Calculated properties

| formula | space group | method | average DOS within approximately ±0.4 eV of the Fermi level [states/eV per atom] | spin polarisation in the vicinity of the Fermi level [%] |
|---|---|---|---|---|
| Ti4RhCo | P4/mmm | r2SCAN | 0.745 | 6.34 |